Simulation summary

- Co2TaSn (Fm-3m), (110) surface: RPBE O adsorption energy (RPBE) -1.19 eV
- Pd2Pt2Te(010) surface (Cmcm, orthorhombic): RPBE O adsorption energy (RPBE) 2.14 eV, E_ads of OOH (RPBE) 4.22 eV, DFT-RPBE adsorption energy of atomic oxygen minus that of OOH -2.08 eV
- RhIr2Te4Se2(20-1) surface (C2/m, monoclinic): RPBE O adsorption energy (RPBE) 1.49 eV, E_ads of OH (RPBE) 0.67 eV, DFT-RPBE adsorption energy of atomic oxygen minus that of OH 0.82 eV